hydroxylated rutile SnO2(110), with 4.7 terminal OH and 4.7 bridging OH per nm², etch step *Sn + *OH + HBr(g) → *Sn-Br + H2O(g) (HBr turning OH into H2O), 1.29 nm² cell
functional: r2SCAN+rVV10
remark: sensitive to the slab's thickness; the saddle covers only a later part of the step; charges from the smooth valence density
net atomic charge of the reacting Sn in the TS from Bader analysis: 2.47 e
net atomic charge of the reacting O in the TS from Bader analysis: -1.36 e
net atomic charge of the reacting Br in the TS from Bader analysis: -0.62 e
net atomic charge of the reacting H in the TS from Bader analysis: 0.64 e